First-principles data

With HSE06, we obtain for LiCu$_{2}$BiS$_{4}$ in I-42m, tetragonal (+1.5% (001) biaxial strain, out-of-plane dimension fixed) a strain energy E$_{s}$ of 2.976 meV atom⁻¹ and an average in-plane normal stress (+ tensile, − compressive) of 1.463 GPa.